Compound; Symmetry; Case; Functional; Result
RhPt4; R-3m; Pd_Pt center (next to 12 Pt), 1-in-28 replacement; PET-MAD-S 1.6 (machine-learned potential); substitution energy -0.18 eV
HfZr2CN2; I4/mmm; (110) facet, 11.4 Å thin film; MS0; density of states within about 0.2 eV of the Fermi level 0.255 states/eV per atom
Sr2AuIn3; Cm; Tl_In center (site 3 of 3), 1-in-12 replacement; optB88-vdW; density of states within about 0.4 eV of the Fermi level 0.468 states/eV per atom
ZrTa2N4; Cmcm; neutral N vacancy (next to 2 Ta and 2 Zr), 42-atom cell; DFT-HSE06; density of states within about 0.4 eV of the Fermi level 0.267 states/eV per atom
tetragonal SiS2; I-42d; Fe_Si center, 6.25% Fe-doped; DFT-HSE06; "lattice constant a 5.619 Å; lattice constant c 8.628 Å; mean distance from the doped site to its 4 nearest neighbours 2.219 Å; change in volume per atom 0.453 %"
TaRu3Si2; P4/mmm; -; optB88-vdW; density of states within about 0.2 eV of the Fermi level 0.535 states/eV per atom
YSc2Hf3N6; C2/m; -; DFT-r2SCAN; "lattice constant a 5.593 Å; lattice constant b 9.687 Å; lattice constant c 5.620 Å; density 9.230 g/cm³; mean distance to the nearest neighbour 2.236 Å; β of the conventional cell 109.4 °"
NiCu3; Pmmn; (001) surface, 17.2 Å film; DFT-HSE06; density of states within about 0.2 eV of the Fermi level 0.283 states/eV per atom
MgCdHg2S4; P-4m2; -; r²SCAN50; computed band gap 3.96 eV
USb; Fm-3m; (110) surface, 8.6 Å film; DFT-r2SCAN; surface energy 1.04 J/m2
Hf3Zr2S8Te2; Cm; -; HSE06+D3; computed smallest direct gap 0.771 eV
V2GaC; P63/mmc; Cl substituting for C, 1 in 8; DFT-r2SCAN; "lattice constant a 2.961 Å; lattice constant c 12.77 Å; mean distance from the doped site to its 6 nearest neighbours 2.174 Å; change in volume per atom 2.872 %"